Computed values

Q: What does PBEsol give for monoclinic Pb4 S3 Sn1 Te2 (C2/m)?
A: The Pb<sub>4</sub>SnTe<sub>5</sub>–Pb<sub>4</sub>SnS<sub>5</sub> mixing energy (C2/m endmembers as reference) is 29.34 meV per atom.